DFT results

Formula	Space group	Case	Functional	Remark	Conduction band minimum below the vacuum level [eV]
HfSTe	#6	2D sheet, 1-layer	MVS	doubtful: the cells may differ in a second way, such as a distortion that only some of them made, so their differences needn't come from the stated change	4.86
CrPd2O6	-	V_O^0 defect (next to 1 Cr and 2 Pd) in a sheet, cell size N_atoms = 27	HSEsol	doubtful: the run may have ended in a false, metastable or unconverged electronic or spin state	7.18
BeHgS2	#31	(100) slab, 5.5 Å thick film	LDA	-	4.32
SrAs	Immm	(100) surface, 13.7 Å film	HSE06	-	2.52
Pb6Se5Te	#12	(010) slab, 19.6 Å thick film	PBEsol	-	4.28
K2CdGeSe4	#121	(001) slab, 10.2 Å thick film	r²SCAN	-	5.29
Al2Si2O7	#14	(010) slab, 14.0 Å thick film	N12-SX	-	2.58
Sn2Se3	#167	(0001) slab, 6.5 Å thick film	r²SCAN	-	4.41